Computed values

[WC] tetragonal Ba3VO5 (I4/mcm, #140), neutral Ba monovacancy (v_Ba) (10-fold site), periodic cell with 36 atoms: total spin moment per cell = 1.971 μB, maximum local spin moment = 0.807 μB
[AM05+U] orthorhombic MgVO3 (Cmcm, #63), Sb at the Mg position (Sb_Mg), 1 of 6 replaced: total spin moment per cell = 7 μB, maximum local spin moment = 1.885 μB